When an O atom (bonded to 4 In; 2.66 Å from the defect) at interstitial H (charge +1; as a hydroxyl; nearest metals In at 2.5 Å, In at 2.6 Å, In at 2.7 Å, In at 2.8 Å and In at 2.9 Å) in amorphous In2O3 is calculated with r²SCAN (remark: not checked against measurements; a learned potential made the glass; without the cell's charged background, about 0.2 eV higher per unit of positive charge; with the core hole its sign may differ), the initial-state O 1s core-level binding energy shift relative to the O average in the defect-free film is 0.25 eV and the O 1s binding energy shift without final-state effects, relative to the same atom in the absence of the defect is 0.07 eV. We ran harmonic transition-state theory on r2SCAN+rVV10//rev-vdW-DF2 on the reaction AlCl3* → AlCl2* + Cl* on Al/Sc-terminated Al3Sc(111) precovered with 7.7 Br per nm² (1.16 nm² cell) (remark: the same calculation in rev-vdW-DF2 missed its lab check on clean surfaces' barriers; the saddle has no imaginary mode on a rigid slab; may be too fast, as any rise to the separated fragments isn't counted) and found that its log10 k_fwd (s⁻¹) at 200 °C is -0.5, its log10 k_fwd (s⁻¹) at 300 °C is 1.7, its log10 k_fwd (s⁻¹) at 400 °C is 3.1 and its decadic logarithm of the reactive sticking coefficient at 300 °C in the absence of blocking by the layer is -8.9. We ran rev-vdW-DF2 on the reaction Ir(cod)(Cp)* → Ir(cyclo[CCH2CH2CHCHCH2CH2CH])(Cp)* + H* on Ir(211) precovered with 1.6 (Cp) per nm² (1.82 nm² cell, cod: 1,5-cyclooctadiene) (remark: this method missed its lab check on clean surfaces' barriers; the barrier may be far too high, as the path may not begin at the reactant's lowest pose; the clean surface was searched harder than the layer) and found that its E_TS(covered) − E_TS(clean), both relative to the gas phase is 0.69 eV. We ran PBEsol on rescaled r2SCAN geometries on an isolated 1.82 nm thick (001) slab of hafnium disilicide (HfSi2) [Cmcm] (10-layer slab at 300 K, current in the [100] direction) (remark: not checked against measurements) and found that its Sharvin conductance per unit width is 6.47 G₀/nm, its specific ballistic conductance G_b/A is 0.277 ×10¹⁵ S/m², its conductance per unit cross section relative to bulk in the ballistic limit is 0.740 and its relative conductivity σ/σ_bulk (constant-τ approximation, same τ for both) is 0.498.